DFT results

adsorbate-free Al(111), band of the bend of CH bonded to two C and Ru (mixed with the bend of CH bonded to two C; the 3rd highest in wavenumber of 6 such; 3 modes per cell) at the reacting site after the step RuCp2 → Ru(C5H5)* + C5H5*, A_cell = 1.1 nm² by DFT-PBEsol (remark: such values missed their lab check in r2SCAN+rVV10; the product may have lower forms) => harmonic wavenumber (intensity-weighted mean) 1029 cm-1